First-principles data

LiScGe2O6 (R3) / AFQMC on the volume (against r²SCAN) / volume correction ΔV/V from AFQMC: 0.0 %
zincblende CdTe (F-43m, cubic) / AFQMC on the volume (against r²SCAN) / volume correction ΔV/V from AFQMC: -2.5 %